r²SCAN+rVV10 run on amorphous HfO2 with 6.7 F atoms/nm², surface Hf atom (bonded to 5 O and F, and to Cl of the adsorbate; 3.2 Å below the adsorbate-free surface's top heavy atom) beside reacted HCl (split into Cl (on Hf) and H (on O)), adsorption density 0.84 nm⁻² (remark: one small patch, and a learned potential made the glass; the surface is metastable, as it has a lower form; other products may be lower) finished: distance from Hf to its nearest bonded O neighbour = 2.05 Å, distance from Hf to its farthest bonded O neighbor = 2.73 Å, Hf–F bond length = 2.13 Å, Hf–Cl bond length to the adsorbate = 2.44 Å
r²SCAN molecular dynamics run on GaN (space group P6_3mc, No. 186), primary knock-on gallium atom, wurtzite, PKA coordinated by 4 N, 192-atom box at 0 K, initial velocity along [0.78 0.11 -0.89 -1], 52° from the closest bond, line of flight 1.1 Å from the Ga atom 4.4 Å in front, single 29.7 eV event finished: excess potential energy over the defect-free crystal at t = 6.21 fs = 2.35 eV, excess potential energy over the defect-free crystal at t = 8.72 fs = 3.79 eV, excess potential energy over the defect-free crystal at t = 11.29 fs = 5.01 eV, excess potential energy over the defect-free crystal at t = 18.11 fs = 8.23 eV, excess potential energy over the defect-free crystal at t = 25.56 fs = 11.33 eV, excess potential energy over the defect-free crystal at t = 39.34 fs = 14.59 eV
transition-state theory on rev-vdW-DF2//r²SCAN+rVV10 run on otherwise clean Si(111)-2×2 with adatoms, reaction F* + H* → HF(g) (recombinative desorption) at an adatom and the nearest rest atom (Si-F and Si-H), 1.54 nm² cell (remark: r2SCAN+rVV10 missed its lab check on barriers; the products lie above the transition state) finished: log₁₀ of the first-order rate constant for barrier crossing at 400 °C, in s⁻¹ = -4.9, log₁₀ of the first-order rate constant for barrier crossing at 600 °C, in s⁻¹ = -0.7, log₁₀ of the first-order rate constant for barrier crossing at 800 °C, in s⁻¹ = 2.0, log₁₀ of the first-order rate constant for barrier crossing at 1000 °C, in s⁻¹ = 3.8
r2SCAN run on cubic Y2O3 (space group Ia-3, No. 206), oxygen-oxygen pair (O_i–O_i), charge 0, C1 symmetry, atom: the defect's O with the longer distance to its nearest O, with 1 O and 3 Y as neighbours finished: Einstein frequency along the stiffest axis (all other atoms fixed) = 681 cm-1, Einstein-oscillator wavenumber ν̃_E for one atom vibrating along its second-stiffest axis in an otherwise rigid lattice = 482 cm-1, single-atom vibrational frequency in the softest direction with all other atoms frozen = 304 cm-1
PBEsol ΔSCF on r²SCAN+rVV10 geometries run on silanol-terminated SiO2 (α-cristobalite, (101) face) with 4.9 single ≡Si–OH sites per nm², Ru atom (in HORu; bonded to O, and to 2 O of the surface) of the adsorbed product of the step O-Ru(EtCp)* + H2O + H2O → O-Ru(OH)* + EtCpH + H2O (earlier: Ru(EtCp)(dmpd) binds at O-H and loses dmpd as Hdmpd; dmpd = 2,4-dimethylpentadienyl), adsorption density 0.61 nm⁻² (remark: not checked against measurements; the product may have lower forms; less sure, as electrons probably drifted into a level that the hole pulls down; about the mean of a spin-split line; functionals disagree widely; less sure for a transition metal in a compound) finished: core-level Ru 3d5/2 binding-energy shift (relative to Ru bonded to 10 C in gaseous Ru(EtCp)(dmpd)) = 2.84 eV
rev-vdW-DF2 run on Langmuir–Hinshelwood step Ni(acac)2* + O* → Ni(acac)* + CH3C(O)2CHC(CH3)O* over Ni(111), acac: acetylacetonate (remark: this method puts whole depositions too far uphill) finished: energy of reaction with all species adsorbed separately = 1.36 eV
r2SCAN run on 4H-SiC, complex of a substitutional vanadium impurity at the silicon site and a silicon-on-carbon antisite defect, 4H polytype, charge +3, Cs symmetry, atom: the defect's Si, with 3 C and 1 V as neighbours finished: maximum eigenvalue of the atom's 3×3 on-site Hessian block (all other atoms frozen) = 47.0 eV/Å², middle eigenvalue of the on-site force-constant matrix with all other atoms held fixed = 17.2 eV/Å², lowest eigenvalue of the single-atom Hessian (all other atoms frozen) = 9.77 eV/Å²
rev-vdW-DF2 run on SiH2Cl* on (CH3)3CN-precovered Si-terminated t-MoSi2(112) (2.4 (CH3)3CN per nm²), surface cell area 1.65 nm² (remark: this method missed its lab check on clean surfaces; an adsorbed state may be short-lived; the clean surface's cell may differ in width) finished: ΔΔE_ads vs. clean surface (positive = weaker binding) = 0.32 eV
DD-PBE0 on HSE06 geometries run on α-Al2O3 (space group R-3c), Zn on Al's site next to Zn on Al's site, charge +1, spin 3/2, about C1 symmetry, nucleus: O with 3 Al at 1.88 to 2.01 Å and 1 Zn at 2.08 Å, 2.78 Å from the atom with the most spin (remark: the ground state is unsure) finished: a_iso(¹⁷O) = -13.7 MHz, ¹⁷O dipolar hyperfine coupling T (A∥ = a_iso + 2T) = -19.8 MHz, oxygen-17 quadrupole coupling constant (QCC) = -6.31 MHz, spin-up minus spin-down electron count in the atom's Voronoi cell = 0.358 electrons
PBEsol run on Sn at the coincidence boundary between Mo (110) and Ru (0001), interfacial solute density of one atom per 1.05 nm², 15:16 surface cells in coincidence at 24.7°, ruthenium layer strained by 3% and 0.9% (remark: the same calculation in r2SCAN missed its lab check; an idealized interface, with no sites tried inside the Ru) finished: Rice-Wang change in cleavage work per impurity atom (negative when embrittling), impurity left on the Mo side of the cleaved interface = -1.90 eV
r²SCAN+rVV10 on rescaled r²SCAN geometries run on V2N (space group P-31m, No. 162), C at a vacancy trap on the V sublattice, C-V coordination number 6, off-lattice host N, incl. vacancy formation, μ_C from CH4 with H2 as product, μ_V from the pure element (remark: not checked against measurements; a site further from the vacancy may bind it more) finished: dissolution energy neglecting zero-point vibrations = 3.99 eV, energy of dissolution (r2SCAN ZPVE included) = 3.45 eV
ωB97M-V/SMD//B3LYP-D4 run on the aqueous cleavage of the Ge-O bond of Ge(OH)3-OSiH3 (a cluster model of SiGe's oxide) by acid hydrolysis with H3O⁺, 4 further explicit waters, etchant at 1 mol/L, associative path (remark: this method missed its lab check; probably too high, as the hydronium must stay beside the bond) finished: contribution of the gas-phase electronic energy to Δ‡G at T = 25 °C = -67.7 kJ/mol, ΔΔG‡_solv (continuum model, 25 °C) = 42.5 kJ/mol, zero-point correction to the Gibbs free energy barrier at 25 °C = 15.1 kJ/mol, thermal enthalpy contribution to ΔG‡ at 25 °C = -5.5 kJ/mol, −TΔS‡ at 25 °C = 68.5 kJ/mol
r²SCAN+rVV10 run on Pt(111), with a quarter layer of O in fcc hollows (2×2), O atom (in CO; bonded to C) of the adsorbed product of the step Ru(dmbd)(CO)3 → Ru(dmbd)(CO)2* + CO* (dmbd = 2,3-dimethylbutadiene), coverage 0.94 per nm² (remark: the program warned about the relaxation's electronic state; the product may have lower forms) finished: O–C bond length = 1.14 Å, Δz above the uppermost heavy atom of the adsorbate-free surface = 1.9 Å
r²SCAN ΔSCF on HSE06 geometries run on amorphous Al2O3 film on a β-Ga2O3(-201) substrate, O atom (bonded to 2 Al at 1.76 to 1.78 Å with an angle of 127°; 4.8 Å from the defect's centre; 1.0 Å into the amorphous Al2O3 from the interface) at an O vacancy (charge 0; 1.0 Å into the amorphous Al2O3 from the interface) in a stack (remark: atoms' shifts narrowly missed their lab check; one small model of the interface; the glass has partly ordered; includes this model's interface dipole) finished: ΔBE of the O 1s level relative to the mean β-Ga2O3 line without the defect = -0.12 eV
HSE06 run on monoclinic ZrO2 (space group P21/c), Cl on O's site next to Ga on Zr's site, charge -1, spin 1/2, on the O site with 3 Zr at a mean 2.09 Å, about C1 symmetry, nucleus: Zr with 7 O at 2.05 to 2.30 Å, 3.29 Å from the atom with the most spin (remark: hardly checked against measurements for such a metal; this charge is never the stable one; much of the isotropic part may be the PAW potential's error; the isotropic part is numerically unsure by about 3 MHz; the orbital term is left out, and may be large; the isotropic part lacks core polarization) finished: ⁹¹Zr isotropic hyperfine coupling constant = 8.49 MHz
HSE06 run on H_i in the interfacial region of HfO2 on Ge(001), 0.2 Å into the amorphous HfO2 from interface 1, the upper (001) face of Ge against HfO2, bonded to 1 O at charge +1, bonded to 1 O at charge -1 (remark: one site in one model; the H stays a proton, with its electrons on the stack's own atoms; this method missed its lab check) finished: one third of the trace of the 73Ge hyperfine tensor A, atom with the most spin, charge state 0 = -140.4 MHz
r2SCAN run on A-type La2O3, substitutional copper impurity at the lanthanum site, spin state with total moment 0 μB for defect charge 0 and 1 μB for defect charge -1 (remark: it has rearranged away from the named sites; this method missed its lab check) finished: (0/-1) acceptor level above the valence band = 1.26 eV, (0/-1) acceptor level below the conduction band = 2.97 eV
HSE06 run on N-decorated O vacancy near the interface of amorphous Al2O3 on amorphous In3GaZn2O8, at a depth of 6.7 Å in amorphous In3GaZn2O8 from interface 2 (remark: one site in one model; the defect moves or rebonds away from this site; a lower structure may be missing; includes a wider rearrangement of the stack; an unsure charge correction; its depth differs with its charge; not checked against measurements) finished: energy gain on capture of a free N atom (positive if bound), Fermi level at the a-In3GaZn2O8 valence band maximum = 5.35 eV
HSE06 run on oxygen interstitial close to the amorphous HfO2/amorphous In3GaZn2O8 interface, 5.4 Å deep in the amorphous In3GaZn2O8 measured from interface #2, number of bonds: 2 to O for charge +2 e, 2 to In and 1 to Zn for charge -2 e (remark: one site in one model; the glass itself may hold the carrier; its depth differs with its charge; this method missed its lab check) finished: (+2/0) charge transition level above the a-In3GaZn2O8 VBM = 0.80 eV, energy from the +2/0 transition level up to the amorphous In3GaZn2O8 CBM = 1.47 eV, (+2/0) charge transition level above the a-HfO2 VBM = 0.98 eV, energy from the +2/0 transition level up to the amorphous HfO2 CBM = 4.58 eV
r²SCAN-D4//rev-vdW-DF2 run on sublimation 1/2 Fe2(hmds)2(NHtBu)2(s) → FeC10H28N2Si2(g), molecular crystal, P21/c, Z = 2 (primitive cell), ordered model of the disordered structure (remark: the same calculation in rev-vdW-DF2 missed its lab check on differences between like compounds; the crystal's bond lengths may be wrong, to judge by measurements) finished: ΔE_sub (static, no vibrations) = 195.3 kJ/mol, sublimation enthalpy at 298 K, estimated as the static lattice energy magnitude minus 2RT = 190.3 kJ/mol
r2SCAN run on CoSi2 (space group Fm-3m), dissolved Os, rich limits set by the pure elements or spontaneous vacancies, ignoring other compounds (remark: not checked against measurements) finished: equilibrium interstitial diffusion activation energy Q in the Co-rich limit, measured from its lowest-energy site = 2.75 eV, equilibrium interstitial diffusion activation energy Q in the Si-rich limit, measured from its lowest-energy site = 3.12 eV
r²SCAN-D4/SMD//B3LYP-D4 run on aqueous HCl attack on the In-O bond joining In(OH)2(H2O) and OZn(OH)(H2O)2 in a cluster model of an In/Ga/Zn/Sn oxide like IGZO or ITO, 3 additional explicit water molecules, 1 M preassociated etchant, incoming ligand binds to the metal first (remark: this method missed its lab check; the change with temperature is unreliable; the metal has fewer neighbors than in many solids, so may react far more easily than its film; the metal may hold too few waters; ωB97M-V's barriers on metals are below measured ones; forms with a further bridge, which can be much lower, were left out) finished: lg(k/s⁻¹) per bond from Eyring theory at 80 °C and c(preassociated etchant) = 1 mol/L = 8.4
ωB97X-D3(BJ) (ωB97X-V for some structures) run on gas-phase ligand-exchange reaction ReCl5 + Zn(C2H5)2 → Re(C2H5)Cl4 + Zn(C2H5)Cl finished: ΔS‡ for the triplet channel referenced to the isolated reactants (T = 298 K, p = 1 bar) = -179.9 J/(mol K), zero-point component of ΔH‡ for the S = 1 pathway vs. separated reactants = -0.5 kJ/mol
PBEsol on r²SCAN geometries run on Ti2AlN (space group P6_3/mmc, No. 194), Li_i migration (remark: not checked against measurements; a structure wasn't relaxed in its final electronic state) finished: barrier to migration parallel to the (001) plane = 0.55 eV, upper bound on the barrier to 3D long-range migration, E_m = 4.06 eV, dissolution energy of Li at the rate-limiting saddle point (reference: bulk lithium) = 2.49 eV
DD-PBE0 run on self-trapped holes (a peroxide at charge +2) in amorphous In-Ga-Zn oxide (In:Ga:Zn = 2:1:3), relative to the perfect film, E_F at the CBM (remark: a learned potential made the glass; not checked against measurements, and a related check on crystals missed) finished: spread (standard deviation) across sites of the defect formation energy for the Fermi level at the valence-band top, charge state +2 = 0.37 eV
harmonic transition-state theory on rev-vdW-DF2 run on the reaction Rh(CH2CHCHCH2)(Cp)* + O* → Rh(cyclo[CCHCHCHCH])(CH2CHCHCH2)* + OH* on Rh(100) (remark: this method missed its lab check on barriers; an adsorbate's ring lies on the surface, and has nearly left its metal; a lower path, on which other bonds change too, may exist) finished: log10 of the forward rate coefficient in s⁻¹ per surface site at 200 °C, for unit coverages of the reactants = -4.4, log10 of the forward rate coefficient in s⁻¹ per surface site at 300 °C, for unit coverages of the reactants = -1.5, log10 of the forward rate coefficient in s⁻¹ per surface site at 400 °C, for unit coverages of the reactants = 0.6, log10(k_rev/s⁻¹) at 300 °C, per site at unit coverages = -7.1
HSE06 on r²SCAN geometries run on amorphous Ga2O3, O atom (bonded to 3 Ga at 1.83 to 1.95 Å), pristine, quenched model 6 (remark: such values missed their lab check; a learned potential made the glass) finished: C_Q (e²qQ/h) of ¹⁷O = 5.13 MHz
r²SCAN+rVV10 run on free-standing rutile (P42/mnm) TiO2(100) slab with 6 cation layers, p(2×2), both faces with 1 O replaced by 2 Cl apiece, per 54 Å² cell (remark: not checked against measurements) finished: distance between cation planes 1 and 2, counting inward from the surface (average of top and bottom faces) = 2.277 Å, distance between cation planes 2 and 3, counting inward from the surface (average of top and bottom faces) = 2.335 Å, distance between cation planes 3 and 4, counting inward from the surface (average of top and bottom faces) = 2.283 Å
HSE06-D3(BJ)//r²SCAN+rVV10 run on slab of Ge(111) whose top-layer atoms are each capped with one F, etch step (*Ge)2GeF2 + H2O(g) → (*Ge)GeF2(OH) + *GeH (H2O breaking the Ge-Ge back bond; once the site has reacted with 1 F2), 1.25 nm² surface cell (remark: not checked against measurements; an adsorbed atom starts beneath the surface) finished: binding energy of the reactant to the surface (negative if bound) = -0.48 eV, reaction energy from separated reactants to product = 0.29 eV, reaction energy at the most favourable site found (product relative to separated reactants) = 0.17 eV
PBEsol run on single W adatom on Pb-substituted Cu(111) (Pb in 1/4 of the top layer) (remark: not checked against measurements; the adatom is metastable, as it's lower once it enters or rearranges the surface; functionals disagree on its spin; the added element's arrangement is assumed) finished: lowest hopping diffusion barrier = 0.913 eV, activation energy for adatom exchange with a surface atom = 1.128 eV
ωB97M-V/SMD//B3LYP-D4 run on second intermediate formed when the Si–O bond of the SiO2 cluster model SiF3–OSi(OH)3 is cleaved by acid hydrolysis with H3O⁺ in water, 1 further explicit water, etchant at 1 mol/L, associative path; at this point: adduct finished: Wiberg bond index (WBI) for the Si-O bond to the departing group = 0.30, intrinsic atomic orbital (IAO) charge on the Si center = 2.07 e, leaving O atom charge (IAO) = -0.83 e
r²SCAN+rVV10 run on single Y atom on freestanding monolayer 1H-MoSe2 with an O_Se substitutional defect in the upper face (remark: not checked against measurements; from below, a trap on the path costs more to leave; assumes that the spin changes freely) finished: out-of-plane diffusion barrier across the sheet from the top side, from the landing site = 2.53 eV, E_a for penetration of the sheet from below, from the landing site = 1.24 eV